Formula, Symmetry, System, Theory, Remark, Formation energy [eV per atom]
Ga5P3AsSb, #8, -, PET-OMAD-S (machine-learned potential), -, -0.3
W3VS5Se3, #156, -, GGA-PBE, doubtful: it includes the strain energy of another functional's geometry, -0.8
TiTe2, -, atomically thin sheet, r²SCAN, doubtful: it includes the strain energy of another functional's geometry, -0.8
Cu3PS4, #4, -, GGA-PBEsol, -, -0.2
MoAg, #221, -, PW91, doubtful: it includes the strain energy of another functional's geometry, 1.0
Tl2Ga2P2SbAs, Pmm2, -, SevenNet-0 (machine-learned potential), doubtful: it relaxed to a cell whose proportions differ from the given one's by over 8%, -0.1
La2Au4AgPb, #166, -, PW91, -, -0.6
As2O3, -, sheet, r²SCAN, doubtful: it includes the strain energy of another functional's geometry, -1.3
CsRbLi4I6, #12, -, GGA-PBE, -, -1.4
BaPbRu2O6, #44, -, r²SCAN, doubtful: it includes the strain energy of another functional's geometry, -1.6
PbSnO3, #99, -, r²SCAN, -, -1.6
In4P3As, #156, -, SevenNet-l3i5 (machine-learned potential), -, -0.2